Task: estimate the DFT (r2SCAN) result for S on O's site in wurtzite ZnO (P63mc) (charge 0).
Answer: q<sub>Bader</sub>(Zn) averaged over 3 atoms 2.2 Å from the defect center 1.19 e, net atomic charge from Bader analysis for one Zn atom 2.3 Å from the center of the defect 1.20 e, net atomic charge from Bader analysis for one Zn atom 3.2 Å from the center of the defect 1.29 e, q<sub>Bader</sub>(O) averaged over 10 atoms 3.3 Å from the defect center -1.27 e, net atomic charge from Bader analysis for one Zn atom 3.8 Å from the center of the defect 1.28 e and net atomic charge from Bader analysis for one O atom 5.2 Å from the center of the defect -1.28 e

Q: What does PBEsol ΔSCF on r2SCAN+rVV10 geometries give for an F atom (in C5HF6O2; bonded to C; one of 6 alike) of reacted hexafluoroacetylacetone (enol) (split into C5HF6O2 (on In and Zn) and H (on O)) on clean amorphous InGaZnO<sub>4</sub> surface (at a coverage of 0.86/nm²) (remark: its lab check passed, but had no case like this; one small patch, and a learned potential made the glass; other products may be lower)?
A: The F 1s binding energy (referenced to the vacuum level of the adsorbate-free surface, calibrated to one measured line) is 693.61 eV.

Task: estimate the hybrid DFT (HSE06) result for LaCu<sub>2</sub> (P6/mmm) (remark: not checked against measurements).
Answer: Fermi surface area (both spin channels included) 26.6 Å⁻², average carrier speed at the Fermi level 7.31 ×10⁵ m/s and electronic density of states at the Fermi energy, N(E<sub>F</sub>) 0.490 states/(eV atom)

Task: estimate the ωB97M-V/SMD//B3LYP-D4 with 12 explicit outer waters result for aqueous [Pb(NO3)2(H2O)2] (square pyramidal, singlet, ligand bound by 3 O; ligand, in any protonation state: nitrate).
Answer: total IAO charge of the explicit outer hydration shell 0.11 e

Task: estimate the HSE06 on r2SCAN geometries result for an O atom (bonded to 1 In, 1 Ga and 1 Zn; 3.39 Å from the defect) at an O vacancy (charge +2; the missing O was bonded to 1 In and 3 Zn; nearest metals Zn at 2.2 Å, Zn at 2.6 Å, In at 2.7 Å, Zn at 2.7 Å and Zn at 3.3 Å) in amorphous phase of In-Ga-Zn-O with 3:1:1 cation stoichiometry (remark: such values missed their lab check; a learned potential made the glass).
Answer: nuclear quadrupole coupling constant C_Q of ¹⁷O 5.08 MHz

Q: What does PBE0-D3(BJ)//ωB97X-D3(BJ) give for the gas-phase dissociative ionization e⁻ + SnCl3(SMe) → SnCl3 + SMe⁺ + 2 e⁻ (remark: not checked against measurements)?
A: The thermochemical onset at 0 K is 11.78 eV.

Task: estimate the r2SCAN+rVV10 result for polar orthorhombic (Pca21) Hf0.5Zr0.5O2 with La on 6.25% of the cation sites and compensating vacancies on 1.56% of the O sites ((111) film at 0% biaxial strain, one quasi-random Hf15Zr15La2O63 cell, uniform polarization reversal through the tetragonal structure) (remark: this method missed its lab check; the tetragonal structure is distorted; real films switch at far lower fields).
Answer: intrinsic switching field from the maximum slope of the energy path, forward 18.4 MV/cm and intrinsic coercive field from the maximum slope of the switching path, backward 10.9 MV/cm

Task: estimate the DFT-LDA result for wurtzite AlN alloyed with Mg and Si at 8.33% and 8.33% of the cation sites, respectively ((0001) growth plane, +2% biaxial strain, disorder represented by a single quasi-random Al<sub>40</sub>Mg<sub>4</sub>Si<sub>4</sub>N<sub>48</sub> supercell) (remark: not checked against measurements).
Answer: a-axis length 3.156 angstrom and c-axis lattice parameter 4.886 angstrom

Q: What does DFT (r2SCAN) give for a Ga atom (bonded to 5 O; to 6 O without the defect; 2.24 Å from the defect) at an O vacancy holding one H (charge +1; as H on metal; the missing O was bonded to 4 Ga; nearest metals Ga at 1.8 Å, Ga at 2.0 Å, Ga at 2.2 Å, Ga at 2.2 Å and Ga at 3.3 Å) in amorphous In-Ga oxide (In:Ga = 1:2) (remark: not checked against measurements; a learned potential made the glass; without the cell's charged background, about 0.2 eV higher per unit of positive charge; with the core hole its sign may differ)?
A: The initial-state Ga 1s core-level shift (CLS) from the mean Ga binding energy in the defect-free film is 0.29 eV and the initial-state ΔBE(Ga 1s) vs. the same atom without the defect is 0.41 eV.

Task: estimate the B3LYP-D4/C-PCM result for the first transition state in the aqueous cleavage of the Si-N bond of Si(NH2)2F-NHSiH3 (a cluster model of silicon nitride) by water (helped by F⁻) (3 further explicit waters, etchant at 1 mol/L, associative path; at this point: Si-O forms and H transfer).
Answer: length of the Si–N bond to the leaving group 1.717 angstrom, imaginary-mode frequency ν<sub>i</sub> (magnitude) 116 cm^-1, length of the partially formed Si-O bond 2.380 angstrom and attack angle relative to the bond to the leaving group 81 degrees

Q: What does transition-state theory on r2SCAN+rVV10 give for the reaction [C4H4N]* + Hf(NMe2)4 → NMe2* + [C4H4N]Hf(NMe2)3* (Hf(NMe2)4 = tetrakis(dimethylamido)hafnium) at a full inhibitor layer of pyrrole (bound by pyrrole → C4H4N* + ½ H2; 4.0 per nm²) on Cu (111), bare (1.48 nm² slab cell, gas phase at 10 Pa) (remark: not checked against measurements; with estimated vibrations)?
A: The log10(A / s⁻¹) for the reaction from the adsorbed state at 250 °C is 9.9 and the log10 of the first-order rate constant for reaction of the adsorbed species, in s⁻¹, at 250 °C is -7.7.

Task: estimate the r2SCAN+rVV10 result for the reaction Ga* + 3 F* + 2 Hhfac(g) → Ga vacancy + GaF(hfac)2(g) + 2 HF(g) at a top Ga atom (originally bonded to 3 F and 2 O) on fluorinated beta-Ga<sub>2</sub>O<sub>3</sub>(010), 11.6 F/nm² (surface unit cell of 1.37 nm²) (remark: this method missed its lab check on which materials etch; the surface is metastable, as it has a lower form).
Answer: net reaction energy per atom removed 3.89 eV

Task: estimate the ωB97M-V/SMD//B3LYP-D4 result for HF-induced Si–O scission in the SiH<sub>2</sub>(SiH<sub>3</sub>)-OH cluster model of silicon under aqueous conditions (1 M etchant, 3 more waters treated explicitly, associative channel) (remark: this method missed its lab check).
Answer: complexation free energy at 25 °C (reactant complex minus separated reactants) 21.6 kJ mol⁻¹, G(first intermediate, adduct) − G(separated reactants) at 25 °C 57.4 kJ mol⁻¹, free energy of intermediate 2 (an adduct) with respect to the isolated reactants at 25 °C 7.0 kJ mol⁻¹ and free energy of the product complex with respect to the isolated reactants at 25 °C 7.9 kJ mol⁻¹

Task: estimate the RPBE result for Cl substituting for Ru at the coincidence interface of RuAl(110) with N-terminated TiN(111) (one solute atom per 1.64 nm², matched at 13:21 surface cells, rotated by 11.3°, TiN strained by 1.7% and -1.2%) (remark: not checked against measurements; an idealized interface, with no sites tried inside the TiN).
Answer: minimum segregation energy over all sites, relative to a substitutional site in bulk RuAl (negative if bound) -1.79 eV

Task: estimate the ωB97M-V/SMD//B3LYP-D4 result for the splitting of Si(OH)<sub>3</sub>-OH at its Si-O bond by HF with water as the solvent (no further explicit waters, etchant at 1 mol/L, an alternative to the lowest path found, associative path) (remark: this method missed its lab check).
Answer: Gibbs free energy barrier at 25 °C (largest rise from the reactants or any preceding minimum) 95.3 kJ mol⁻¹

Task: estimate the r2SCAN-D4//ωB97X-D3(BJ) result for gaseous Mo(OMe)3 (name: trimethoxomolybdenum).
Answer: doublet–quartet electronic energy gap (E<sub>D</sub> − E<sub>Q</sub>) 0.53 eV

Task: estimate the DFT (PBEsol) result for the diamond-cubic Si Σ17 (410)/[001] symmetric tilt GB (remark: from thin grains and few k-points, so it can be tenths of an eV off).
Answer: E<sub>HO</sub> − E<sub>VBM</sub>(bulk) -0.20 eV and lowest empty level relative to the bulk CBM 0.21 eV

Q: What does DFT (r2SCAN) give for H interstitial in amorphous Ga-Zn-O (Ga:Zn = 5:1) (q = +1, H attached to an O that binds Ga at 1.86 Å and 1.97 Å, with the second-nearest O 1.5 Å from H) (remark: a learned potential made the glass; this method's wavenumbers just missed their lab check)?
A: The harmonic O-H stretching frequency is 2539 cm^-1, the O-H bond length is 1.026 angstrom and the Bader charge of the hydrogen atom is 0.65 e.

Q: What does DFT (r2SCAN) give for a Nb<sub>Au</sub> center in fcc gold (remark: the same calculation in PBEsol missed its lab check)?
A: The isotropic elastic dipole (positive for lattice expansion) is 0.6 eV.

Task: estimate the DFT (r2SCAN) result for a free-standing 4.93 nm thick (0001) film of MoP (P-6m2) (31 atomic layers, both faces Mo-terminated) (remark: this method missed its lab check on elements' work functions).
Answer: WF 4.13 eV

Task: estimate the PBEsol + defect scattering theory result for a C<sub>i</sub> center in Al<sub>3</sub>Ir (P6<sub>3</sub>/mmc) (remark: not checked against measurements; the lattice has imaginary phonons in one or more functionals; may depend on the cell's size; spin-orbit coupling would change it).
Answer: Δρ<sub>0</sub>,avg/c in the dilute limit 35.1 μΩ cm per at.%

Task: estimate the LAK on r2SCAN geometries result for an O atom (bonded to 2 In and 1 Zn; 2.77 Å from the defect) at an O vacancy holding one H (charge -1; as H on metal; the missing O was bonded to 3 In and 1 Ga; nearest metals Ga at 2.0 Å, In at 2.3 Å, In at 2.3 Å, In at 2.8 Å and Zn at 3.5 Å) in amorphous phase of In-Ga-Zn-O with 3:2:1 cation stoichiometry (remark: such values missed their lab check; a learned potential made the glass; it may ionize in a larger cell; metals trap two of the electrons, and in HSE06 such forms are almost never as stable as charge +1; includes a lasting rearrangement of the glass).
Answer: nuclear quadrupole coupling constant C_Q of ¹⁷O 4.91 MHz

Task: estimate the a mean-field microkinetic model on optB88-vdW//rev-vdW-DF2 (worse than guessing on published processes) result for the thermal ALD cycle MoCl<sub>4</sub> / purge / SiH<sub>4</sub> / purge for Mo on Mo(110) (doses: 10 Pa for 2 s then 100 Pa for 10 s, with 5 s purges) (remark: this model missed its lab check; some by-products' volatility is assumed; self-limited growth, with solid MoSi2 favoured).
Answer: net Mo loading per cycle at T = 100 °C 3.7 atoms/nm² and net Mo loading per cycle at T = 200 °C 3.4 atoms/nm²

Q: What does rev-vdW-DF2 give for CHCHC(CHC)CHCH(ads) → CHCHC(CHC)CHC(ads) + H(ads) on the Co(0001) surface (remark: this method missed its lab check)?
A: The forward activation barrier from the adsorbed reactant is 0.48 eV.

Task: estimate the DD-PBE0 on HSE06 geometries result for a vacancy of Ge next to a vacancy of O in rutile GeO2 (P42/mnm) (charge -1, spin 1/2, about Cs symmetry, nucleus: Ge with 6 O at 1.74 to 1.96 Å, 1.91 Å from the atom with the most spin).
Answer: e²qQ/h of ⁷³Ge 36.2 MHz and Voronoi atomic spin population ρ -0.008 electrons

Task: estimate the r2SCAN+rVV10 on r2SCAN geometries result for one impact of a neutral 6.8 eV Xe atom on clean (111)-oriented platinum surface (incidence angle 45° from the surface normal, impact parameters 1.84 and 1.91 Å to two top-layer Pt atoms, slab at 0 K, at peak force on the projectile) (remark: not checked against measurements; one trajectory, not a mean).
Answer: potential energy change ΔE<sub>pot</sub> from the resting slab and far-off projectile 1.78 eV

Q: What does binary-encounter-Bethe (BEB) theory on Hartree-Fock orbitals with an ωB97M-V threshold give for gaseous ScF2 (name: scandium difluoride) (remark: not checked against measurements; Hartree-Fock's electronic state may differ from DFT's)?
A: The total electron-impact ionization cross section at 8 eV is 0.181 Å², the total electron-impact ionization cross section at 10 eV is 0.587 Å², the total electron-impact ionization cross section at 12 eV is 0.921 Å², the total electron-impact ionization cross section at 15 eV is 1.29 Å², the total electron-impact ionization cross section at 20 eV is 2.08 Å² and the total electron-impact ionization cross section at 30 eV is 3.50 Å².

Q: What does rev-vdW-DF2 give for CH_ad → C<sub>ad</sub> + H_ad on N/Ti-terminated TiN(100) (remark: not checked against measurements)?
A: The ΔE of reaction with adsorbates at infinite separation is 1.04 eV.

Q: What does harmonic transition-state theory on RPBE//rev-vdW-DF2 give for SiH<sub>3</sub>F* dissociation to SiH<sub>2</sub>F* + H* on the Ti<sub>5</sub>Si<sub>3</sub>(0001) surface exposing both Si and Ti (remark: the saddle has no imaginary mode on a rigid slab; its magnetic state may differ from rev-vdW-DF2's; the program warned about an electronic state; the barrier may be too low, as DFT didn't follow the whole path; it probably has a faster way to split; the saddle is mainly another motion than the bond's breaking)?
A: The log10 of the fraction of gas-phase collisions with the surface that lead to reaction at 300 °C is 0.0.

Task: estimate the DFT (r2SCAN) result for the bound S–vacancy pair, with the vacancy on the Al site, in nickel monoaluminide (Pm-3m) (remark: not checked against measurements; the lone vacancy reconstructs, with one Ni atom moved from its own site to a site of Al).
Answer: log₁₀ c<sub>v</sub> for 50% S trapping at 100 °C (c<sub>v</sub> in vacancies per host atom) -51.6, log₁₀ c<sub>v</sub> for 50% S trapping at 400 °C (c<sub>v</sub> in vacancies per host atom) -28.7 and log₁₀ c<sub>v</sub> for 50% S trapping at 800 °C (c<sub>v</sub> in vacancies per host atom) -18.1

Task: estimate the PBE0-D3(BJ)//ωB97X-D3(BJ) result for the SiF<sub>3</sub>⁺ + SiH<sub>3</sub>O + 2e⁻ channel in electron ionization of gas-phase SiF<sub>3</sub>(OSiH<sub>3</sub>) (remark: not checked against measurements).
Answer: thermochemical onset at 0 K 15.14 eV

Q: What does hybrid DFT (HSE06) give for an added F atom (bonded to 1 Si at 1.59 Å; 0.3 Å into the amorphous SiO2 from the interface) at a Si dangling bond (backed by two Si and one O) with added F (charge 0; 0.2 Å into the Si from the interface) in a stack of model structure 3 for the SiO<sub>2</sub>-on-Si(001) system (remark: one small model of the interface)?
A: The IAO atomic charge of fluorine in the electronic ground state is -0.54 e.